{"formula": "InP", "case": "complex of a C substitutional on P and a Zn substitutional on In", "xc": "hybrid DFT (HSE06)", "net spin moment (charge -1) [μB]": 1, "net spin moment (charge -2) [μB]": 0}
{"formula": "Ba5CrN5", "sg": "C2/m", "xc": "r2SCAN+rVV10", "energy above hull [meV/atom]": 0.0, "cohesive energy [eV/atom]": 4.52, "density [g/cm³]": 5.00}
{"formula": "C16H6O8Pb2", "sg": "C2/m", "case": "C vacancy, site 4i at 0.2 0 0.66, in equilibrium with the phases into which the crystal would decompose", "xc": "r2SCAN+rVV10 with HSE06 band edges", "remark": "further charges may be stable", "formation energy with Fermi level at valence band top (charge +2) [eV]": 2.46, "formation energy with Fermi level at valence band top (charge +1) [eV]": 1.50, "formation energy with Fermi level at valence band top (charge 0) [eV]": 1.81, "formation energy with Fermi level at valence band top (charge -1) [eV]": 4.64}
{"formula": "BiCu₃S₃(011) surface", "sg": "#19", "case": "top layer S, then Cu and S, from the bulk band edges", "xc": "DFT (r2SCAN)", "electron affinity [eV]": 4.1}
{"formula": "BiZrO4", "sg": "P-1", "case": "(01-1) surface, ending in O over O and O", "xc": "DFT (r2SCAN)", "tensile surface stress averaged over directions [N/m]": 0.3}
{"formula": "In₃BiTe(100) surface", "sg": "#11", "case": "top layer In, then Te", "xc": "r2SCAN+rVV10", "work function [eV]": 4.2}
{"formula": "alpha-BiAsO₄", "case": "Sn substitutional on Bi", "xc": "r2SCAN with HSE06 band edges", "transition level above valence band (+1/-1) [eV]": 2.54, "transition level below conduction band (+1/-1) [eV]": 2.28}
{"formula": "Ga₀.₆₂₂In₀.₃₇₈As", "sg": "#216", "case": "randomly mixed alloy", "xc": "hybrid DFT (HSE06)", "calculated band gap [eV]": 0.9}